First-principles data

MACE-MPA-0 (machine-learned potential) gives Ga4InMgO8 (space group F-43m) a ΔE_mix vs. F-43m MgGa5O8 and F-43m MgIn5O8 of -11.03 meV atom⁻¹, a Poisson's ratio (Voigt–Reuss–Hill average) of 0.312, a polycrystalline P-wave velocity of 6.254 km/s, a speed of sound (shear waves, polycrystal) of 3.267 km/s and a Debye temperature derived from elastic moduli of 482.8 K.